DFT results

| compound | symmetry | case | functional | remark | formation energy E_f [eV] |
|---|---|---|---|---|---|
| trigonal Hf2TaS3Se3 | P3m1 | neutral S_{Hf} (site 1 of 2), 36-atom supercell, elemental reference states | r2SCAN+D3(BJ) | - | 6.23 |
| Ga5AlSb6 | Pmm2 | neutral H interstitial, 24-atom cell, from the pure elements | hybrid DFT (HSE06) | doubtful: it includes the strain energy of another functional's geometry | 1.84 |
| Zr2CoNi9 | P4/mmm | neutral Co vacancy, 48-atom cell, from the pure elements | DFT (r2SCAN) | - | 1.06 |
| monoclinic LaYRh2Ge4 | C2/m | neutral V_{Rh}, 32-atom supercell, elemental reference states | PET-MAD-S 1.6 (machine-learned potential) | - | 2.18 |
| rhombohedral CsTlO2 | R-3m | neutral Tl_{Cs}, 28-atom supercell, elemental reference states | DFT-PBEsol | - | 1.15 |
| Si5Ge3Sn2 | Cm | neutral Si vacancy (site 1 of 5), 30-atom cell, from the pure elements | DFT (r2SCAN) | - | 2.61 |
| monoclinic Sc2HfSiO7 | Cm | neutral V_{O} (site 2 of 5), 44-atom supercell, elemental reference states | r2SCAN+D3(BJ)-ATM | - | 6.90 |
| monoclinic SbSeCl | P21/m | neutral Se_{Cl}, 24-atom supercell, elemental reference states | DFT (LDA) | - | 1.49 |
| monoclinic AuIn | P21/m | neutral Au_{In}, in the gold-rich limit, using a cell of 24 atoms | MACE-MPA-0 (machine-learned potential) | - | 0.14 |
| tetragonal La2SnGe2 | P4/mbm | neutral Sn_{Ge}, 30-atom supercell, elemental reference states | r2SCAN+D3(BJ)-ATM | doubtful: it includes the strain energy of another functional's geometry | 0.31 |
| SrCu2Al3 | Cmcm | neutral Cu interstitial, 24-atom cell, from the pure elements | DFT-PBEsol | - | 1.50 |
| monoclinic AgBiW2O8 (silver bismuth tungstate) | C2/m | neutral Ag_{i}, 24-atom supercell, elemental reference states | hybrid DFT (HSE06) | doubtful: it includes the strain energy of another functional's geometry | 3.15 |
| rhombohedral In4AlPSb4 | R3m | neutral V_{Sb} (site 3 of 4), 30-atom supercell, elemental reference states | DFT (LDA) | doubtful: it includes the strain energy of another functional's geometry | 2.40 |
| In3Ga4AlAs8 | Amm2 | neutral Al-on-In antisite (site 3 of 3), 32-atom cell, from the pure elements | SCAN+rVV10 | doubtful: it includes the strain energy of another functional's geometry | -0.43 |
| cubic MgHfRhGa | F-43m | neutral H_{i}, 32-atom supercell, elemental reference states | PET-OMAD-S (machine-learned potential) | - | -0.03 |
| CdZn4S5 | Cm | neutral Cd interstitial, 30-atom cell, from the pure elements | PET-OMAD-S (machine-learned potential) | - | 3.67 |
| tetragonal Zr4FeCu3 | P4/mmm | neutral V_{Fe}, 32-atom supercell, elemental reference states | DFT-PBEsol | - | 0.98 |
| trigonal HfZr3Sb2P2 | P3m1 | neutral V_{Zr} (site 1 of 3), 32-atom supercell, elemental reference states | MACE-MPA-0 (machine-learned potential) | - | 3.09 |
| orthorhombic ZrNbCN | Pmm2 | neutral V_{Zr} (next to 2 C and 4 N), 32-atom supercell, elemental reference states | hybrid DFT (HSE06) | doubtful: it includes the strain energy of another functional's geometry | 4.42 |
| rhombohedral Rh3Bi2S2 | R-3m | neutral V_{Rh}, 28-atom supercell, elemental reference states | r2SCAN-L | doubtful: it includes the strain energy of another functional's geometry | 0.08 |
| NaBaIrH6 | F-43m | neutral Ba vacancy, 72-atom cell, from the pure elements | SCAN+rVV10 | doubtful: it includes the strain energy of another functional's geometry | 8.86 |
| triclinic CaRhAl11 | P-1 | neutral V_{Al} (next to 8 Al and 2 Rh), 26-atom supercell, elemental reference states | DFT-PBEsol | - | 0.42 |
| trigonal ZnTe (zinc telluride) | P-3m1 | neutral Zn_{Te}, in the zinc-rich limit, using a cell of 36 atoms | vdW-DF3-opt2 | doubtful: it includes the strain energy of another functional's geometry | 2.04 |
| rhombohedral RbKSr2I6 | R3 | neutral Ar_{i}, 30-atom supercell, elemental reference states | hybrid DFT (HSE06) | doubtful: it includes the strain energy of another functional's geometry | 0.40 |
| tetragonal Nb2Pd9Zn | P4/mmm | neutral V_{Pd} (site 2 of 4), 24-atom supercell, elemental reference states | r2SCAN+D3(BJ) | - | 2.44 |
| rhombohedral Mg2IrCu3 | R-3m | neutral Ir_{Cu}, 24-atom supercell, elemental reference states | DFT-PBEsol | - | 0.22 |
| monoclinic KCN4HO5 | Cc | neutral V_{N} (site 3 of 4), 24-atom supercell, elemental reference states | PET-OMat-S+D3(BJ) (machine-learned potential) | - | 2.08 |
| Ni5AuSn2 | Ama2 | neutral Au vacancy, 48-atom cell, from the pure elements | vdW-DF2 | doubtful: it includes the strain energy of another functional's geometry | -1.93 |
| monoclinic Pb2CdSeTe2 | C2/m | neutral V_{Cd} (next to 6 Te), 36-atom supercell, elemental reference states | r2SCAN+rVV10 | - | 1.77 |
| tetragonal Ti4CoCu3 | I4mm | neutral V_{Ti} (site 1 of 3), 32-atom supercell, elemental reference states | GAM | doubtful: it includes the strain energy of another functional's geometry | 3.81 |
| monoclinic Ga3Al3P5As | P2 | neutral P_{Al} (next to 1 As and 3 P), 24-atom supercell, elemental reference states | DFT-PBEsol | - | 2.77 |
| rhombohedral Nb3Mo3SnGe | R3 | neutral Ge_{Mo}, 32-atom supercell, elemental reference states | r2SCAN+SOC | doubtful: it includes the strain energy of another functional's geometry | 1.65 |